First-principles data

## MnFe3 (space group R-3m)
LDA results
magnetic moment per atom: 1.7 μ_B/atom